DFT (r2SCAN) run on aluminium nitride (P6₃mc), ordered alloy with C substituting for 1 of 8 Al atoms, WZ structure, P3m1 Al₇CN₈ cell, charge state q = 0, tension ∥ [0001], other σij = 0 (remark: run without spin, though a magnetic state lies lower at the highest stress) finished: volume strain εV in tension at ε = 1% = 0.6 %, volume strain εV in tension at ε = 2.5% = 1.5 %, volume strain εV in tension at ε = 5% = 3.2 %, volume strain εV in tension at ε = 6.2% = 4.1 %, volume strain εV in tension at ε = 7.5% = 5.0 %, volume strain εV in tension at ε = 8.1% = 5.5 %
DFT (r2SCAN) run on elemental silicon (Fd3̄m), ordered alloy with Pb substituting for 1 of 16 Si atoms, neutral Si₁₅Pb supercell, space group F4̄3m, (111)[112̄] shear, all other stress components relaxed finished: relative volume change at 1.4% shear strain = 0.0 %, relative volume change at 3.5% shear strain = 0.0 %, relative volume change at 7% shear strain = -0.1 %, relative volume change at 10.5% shear strain = -0.3 %, relative volume change at 14% shear strain = -0.7 %, relative volume change at 17.5% shear strain = -1.1 %
DFT (r2SCAN) run on strontium titanium trioxide (Pm3̄m), cubic perovskite structure, in tension along [111], other stresses relaxed (remark: in r2SCAN the structure is unstable, or nearly so, even before it's strained; run without spin, though a magnetic state lies lower at the highest stress) finished: volume strain εV in tension at ε = 45% = 30.1 %, volume strain εV in tension at ε = 47.5% = 32.0 %, volume strain εV in tension at ε = 50% = 33.6 %, volume strain εV in tension at ε = 52.5% = 35.4 %, volume strain εV in tension at ε = 55% = 37.1 %
DFT (r2SCAN) run on carborundum (P6₃mc), polytype 4H, unconfined compression, loading axis [0001] finished: dilatation ΔV/V0 at an applied compressive strain of 0.8% = -0.7 %, dilatation ΔV/V0 at an applied compressive strain of 2% = -1.7 %, dilatation ΔV/V0 at an applied compressive strain of 4% = -3.3 %, dilatation ΔV/V0 at an applied compressive strain of 6% = -4.8 %, dilatation ΔV/V0 at an applied compressive strain of 8% = -6.3 %, dilatation ΔV/V0 at an applied compressive strain of 10% = -7.7 %
DFT (r2SCAN) run on NiAl (Pm-3m), in shear on (112) along [-1-11], other stresses relaxed finished: relative volume change at 1.4% shear strain = 0.0 %, relative volume change at 3.5% shear strain = 0.1 %, relative volume change at 7% shear strain = 0.2 %, relative volume change at 10.5% shear strain = 0.3 %, relative volume change at 14% shear strain = 0.5 %, relative volume change at 17.5% shear strain = 0.6 %
DFT (r2SCAN) run on elemental tantalum (Im3̄m), stretched along [221], otherwise unconstrained (remark: past the first instability in r2SCAN) finished: volume strain εV in tension at ε = 22.5% = 7.9 %, volume strain εV in tension at ε = 25% = 9.0 %, volume strain εV in tension at ε = 27.5% = 10.1 %, volume strain εV in tension at ε = 30% = 11.0 %, volume strain εV in tension at ε = 32.5% = 11.7 %, volume strain εV in tension at ε = 35% = 12.1 %
DFT (r2SCAN) run on gallium sesquioxide (C2/m), β-Ga2O3 structure type with b < c < a and β = 104°, under (010) biaxial tension, equal in-plane strains, zero out-of-plane normal stress (remark: past the first instability in r2SCAN) finished: relative volume change at 14% biaxial strain = 25.1 %, relative volume change at 16% biaxial strain = 29.6 %
DFT (PBEsol) run on cobalt metal (P6₃/mmc), compressed along the [101̄0] axis, cell otherwise free to relax finished: dilatation ΔV/V0 at an applied compressive strain of 0.8% = -0.3 %, dilatation ΔV/V0 at an applied compressive strain of 2% = -0.8 %, dilatation ΔV/V0 at an applied compressive strain of 4% = -1.5 %, dilatation ΔV/V0 at an applied compressive strain of 6% = -2.0 %, dilatation ΔV/V0 at an applied compressive strain of 8% = -2.0 %, dilatation ΔV/V0 at an applied compressive strain of 8.4% = -2.0 %
DFT (r2SCAN) run on titanium(III) nitride (Fm3̄m), compressed along the [100] axis, cell otherwise free to relax finished: dilatation ΔV/V0 at an applied compressive strain of 0.8% = -0.5 %, dilatation ΔV/V0 at an applied compressive strain of 2% = -1.3 %, dilatation ΔV/V0 at an applied compressive strain of 4% = -2.5 %, dilatation ΔV/V0 at an applied compressive strain of 6% = -3.6 %, dilatation ΔV/V0 at an applied compressive strain of 8% = -4.9 %, dilatation ΔV/V0 at an applied compressive strain of 10% = -5.9 %
DFT (r2SCAN) run on lithium metaniobate (R3c), LiNbO₃-type, uniaxial compression along [101̄0], other stress components relaxed (remark: past the peak, where the crystal may have given way; past the first instability in r2SCAN) finished: dilatation ΔV/V0 at an applied compressive strain of 22.5% = -12.7 %
DFT (r2SCAN) run on GaN (P63mc), wurtzite structure, in compression along [2-1-10], other stresses relaxed finished: dilatation ΔV/V0 at an applied compressive strain of 0.8% = -0.4 %, dilatation ΔV/V0 at an applied compressive strain of 2% = -1.1 %, dilatation ΔV/V0 at an applied compressive strain of 4% = -2.2 %, dilatation ΔV/V0 at an applied compressive strain of 6% = -3.4 %, dilatation ΔV/V0 at an applied compressive strain of 8% = -4.6 %, dilatation ΔV/V0 at an applied compressive strain of 10% = -5.9 %
DFT (r2SCAN) run on molybdenum (Im3̄m), stretched along [110], otherwise unconstrained finished: volume strain εV in tension at ε = 1% = 0.4 %, volume strain εV in tension at ε = 2.5% = 1.0 %, volume strain εV in tension at ε = 5% = 2.1 %, volume strain εV in tension at ε = 7.5% = 3.3 %, volume strain εV in tension at ε = 10% = 4.5 %, volume strain εV in tension at ε = 12.5% = 5.8 %
DFT (r2SCAN) run on copper (Fm3̄m), stretched along [111], otherwise unconstrained finished: volume strain εV in tension at ε = 1% = 0.5 %, volume strain εV in tension at ε = 2.5% = 1.3 %, volume strain εV in tension at ε = 5% = 2.7 %, volume strain εV in tension at ε = 7.5% = 4.3 %, volume strain εV in tension at ε = 10% = 6.0 %
DFT (r2SCAN) run on trisilicon tetranitride (P6₃/m), beta-Si₃N₄ lattice, stretched by the same strain along two orthogonal axes in (0001), thickness free to change finished: relative volume change at 0.8% biaxial strain = 1.3 %, relative volume change at 2% biaxial strain = 3.3 %, relative volume change at 4% biaxial strain = 6.8 %, relative volume change at 6% biaxial strain = 10.5 %, relative volume change at 8% biaxial strain = 14.4 %, relative volume change at 10% biaxial strain = 18.4 %
DFT (r2SCAN) run on moly disilicide (I4/mmm), C11b-type structure, fully relaxed shear deformation in the (011)[100] system finished: relative volume change at 1.4% shear strain = 0.0 %, relative volume change at 3.5% shear strain = 0.1 %, relative volume change at 7% shear strain = 0.5 %, relative volume change at 10.5% shear strain = 1.1 %, relative volume change at 14% shear strain = 2.0 %
DFT (r2SCAN) run on ruthenium monoaluminide (Pm3̄m), under (001)[100] shear, all other stress components relaxed (remark: past the first instability in r2SCAN) finished: relative volume change at 17.5% shear strain = 2.0 %, relative volume change at 21% shear strain = 2.8 %, relative volume change at 24.5% shear strain = 3.8 %, relative volume change at 28% shear strain = 4.8 %, relative volume change at 31.5% shear strain = 5.8 %
DFT (r2SCAN) run on iridium (Fm3̄m), isotropic in-plane tensile strain, (111) orientation, out-of-plane lattice spacing optimized (remark: past the first instability in r2SCAN) finished: relative volume change at 8% biaxial strain = 11.9 %, relative volume change at 10% biaxial strain = 14.8 %, relative volume change at 12% biaxial strain = 17.4 %, relative volume change at 13% biaxial strain = 18.7 %, relative volume change at 14% biaxial strain = 19.9 %, relative volume change at 16% biaxial strain = 21.8 %
DFT (r2SCAN) run on tungsten silicide (I4/mmm), C11b-type structure, fully relaxed shear deformation in the (001)[110] system finished: relative volume change at 21% shear strain = 3.2 %, relative volume change at 24.5% shear strain = 4.4 %, relative volume change at 28% shear strain = 5.7 %, relative volume change at 29.8% shear strain = 6.3 %
DFT (r2SCAN) run on hafnium(IV) oxide (P2₁/c), baddeleyite, a < b < c, β = 100°, uniaxial tensile stress along [010] finished: volume strain εV in tension at ε = 1% = 0.1 %, volume strain εV in tension at ε = 2.5% = 0.3 %, volume strain εV in tension at ε = 5% = 0.8 %, volume strain εV in tension at ε = 7.5% = 1.6 %, volume strain εV in tension at ε = 8.8% = 2.1 %, volume strain εV in tension at ε = 10% = 2.8 %
DFT (r2SCAN) run on TaN (P-6m2), WC-type structure, in shear on (11-22) along [-1-123], other stresses relaxed finished: relative volume change at 1.4% shear strain = -0.1 %, relative volume change at 3.5% shear strain = -0.1 %, relative volume change at 7% shear strain = -0.1 %, relative volume change at 10.5% shear strain = 0.0 %, relative volume change at 14% shear strain = 0.3 %, relative volume change at 17.5% shear strain = 0.7 %
DFT (r2SCAN) run on carbon (Fd3̄m), stretched along [110], otherwise unconstrained (remark: past the first instability in r2SCAN) finished: volume strain εV in tension at ε = 20% = 17.4 %, volume strain εV in tension at ε = 22.5% = 19.5 %, volume strain εV in tension at ε = 25% = 21.7 %, volume strain εV in tension at ε = 27.5% = 23.8 %, volume strain εV in tension at ε = 30% = 25.8 %